Computed values

Formula & Space group & Theory & Result \\
\hline
ordered Ta1.25Nb0.75O3 & #1 & HSE & mean distance from Ta to its 5 nearest neighbours 2.080 Å \\
ordered InTa0.75Nb0.25O4 & #5 & r²SCAN & mean distance from Ta to its 5 nearest neighbours 1.969 Å; mean distance from Nb to its 5 nearest neighbours 1.985 Å \\
Ta2Mo4C5 & #1 & r²SCAN & mean distance from Ta to its 5 nearest neighbours 2.171 Å \\
MgTa2O6 & C2/m & r²SCAN & mean distance from Ta to its 5 nearest neighbours 1.965 Å \\